First-principles data

Mo2RhCo [Pmmm], +2.4% uniaxial strain along [001] | SCAN+rVV10 | theoretical bandgap energy 0.0 eV